First-principles data

| Compound | Symmetry | Functional | Result | lab value |
|---|---|---|---|---|
| BAsTe3 | R3c, No. 161 | r2SCAN+rVV10 | density 5.05 g/cm^3; formation energy ΔEcp relative to the most competing phases 313 meV atom⁻¹; E_coh 3.09 eV/atom | - |
| La4Y2OsCd2 | Immm, No. 71 | r2SCAN | density 6.91 g/cm^3; E_coh 4.03 eV/atom; Fermi-level density of states 1.105 per eV per atom | - |
| NaUO2Cl2 | Amm2, No. 38 | r2SCAN | density 4.25 g/cm^3; formation energy ΔEcp relative to the most competing phases 30 meV atom⁻¹; E_coh 5.20 eV/atom | - |
| Fe7RhH | I-4m2, No. 119 | r2SCAN | density 8.25 g/cm^3; E_coh 4.54 eV/atom; Fermi-level density of states 0.355 per eV per atom | - |
| GeIrS | P2_1, No. 4 | r2SCAN | density 9.91 g/cm^3; E_coh 5.20 eV/atom | - |
| Lu4MgCo2Cd2 | P2/m, No. 10 | r2SCAN | density 9.13 g/cm^3; formation energy ΔEcp relative to the most competing phases 67 meV atom⁻¹; E_coh 3.61 eV/atom; Fermi-level density of states 0.56 per eV per atom | - |
| KBaBiCl6 | P-31c, No. 163 | r2SCAN+rVV10 | density 3.33 g/cm^3; formation energy ΔEcp relative to the most competing phases 113 meV atom⁻¹; E_coh 3.50 eV/atom | - |
| Sc(CN2)F | P2/m | r2SCAN | density 2.44 g/cm^3; E_coh 6.17 eV/atom | - |
| Na5MnS4 | P-42m, No. 111 | r2SCAN | density 2.10 g/cm^3; formation energy ΔEcp relative to the most competing phases 232 meV atom⁻¹; E_coh 3.03 eV/atom; Fermi-level density of states 0.73 per eV per atom | - |
| CeCo2Ge2 | I4/mmm, No. 139 | r2SCAN | density 8.10 g/cm^3; formation energy ΔEcp relative to the most competing phases -33 meV atom⁻¹; E_coh 4.78 eV/atom; Fermi-level density of states 0.78 per eV per atom | - |
| Y2C3 | I-43d, No. 220 | PBE | density 5.07 g/cm^3; formation energy ΔEcp relative to the most competing phases 43 meV atom⁻¹; E_coh 6.67 eV/atom; Fermi-level density of states 0.27 per eV per atom | density 5.09 g/cm³ (Pu2C3 type, X-ray density; prepared at 70 kbar, 1300 C, X-ray diffraction) |
| SrB2O4 | C2/c, No. 15 | r2SCAN+rVV10 | density 3.41 g/cm^3; E_coh 6.65 eV/atom | - |
| InNbS2 | P-6m2, No. 187 | r2SCAN | density 5.41 g/cm^3; formation energy ΔEcp relative to the most competing phases -25 meV atom⁻¹; E_coh 4.73 eV/atom; Fermi-level density of states 0.38 per eV per atom | - |
| TiNbSe4 | P2/m | r2SCAN+rVV10 | density 5.73 g/cm^3; formation energy ΔEcp relative to the most competing phases 28 meV atom⁻¹; E_coh 4.88 eV/atom; Fermi-level density of states 0.42 per eV per atom | - |
| SrAs | P-62m | r2SCAN | density 4.36 g/cm^3; formation energy ΔEcp relative to the most competing phases -31 meV atom⁻¹; E_coh 3.62 eV/atom | - |
| Co2GaAl4 | Cmcm, No. 63 | r2SCAN | density 5.19 g/cm^3; formation energy ΔEcp relative to the most competing phases 8 meV atom⁻¹; E_coh 4.18 eV/atom; Fermi-level density of states 0.12 per eV per atom | - |